First-principles data

cubic Ca4SeO3 (space group Pm-3m, cubic); PBEsol; mean clamped-ion dielectric constant: 4.615; zero-frequency electronic refractive index (directional average): 2.148; ne − no: 0.000
monoclinic Cu3InGa2O6 (space group C2/m, monoclinic); PBEsol (remark: doubtful); mean clamped-ion dielectric constant: 5.768; zero-frequency electronic refractive index (directional average): 2.402
GaAl2PSb2 (space group Cm); PBEsol (remark: doubtful); mean clamped-ion dielectric constant: 12.37; zero-frequency electronic refractive index (directional average): 3.517
CsNa3Cl4 (space group Pm-3m); LDA; mean clamped-ion dielectric constant: 2.642; zero-frequency electronic refractive index (directional average): 1.625; ne − no: 0.000